Computed values

## rock-salt magnesium monoxide, defect pair of a titanium-for-magnesium substitution and a vacancy on the magnesium sublattice (TiMg–VMg), charge -2, spin 1, about C2v symmetry, nucleus: O with 5 Mg at 1.98 to 2.05 Å, 3.65 Å from the atom with the most spin, mean of 2 alike
r2SCAN on HSE06 geometries results
oxygen-17 quadrupole coupling constant (QCC): 1.41 MHz
net spin within the atom's Voronoi cell: 0.001 electrons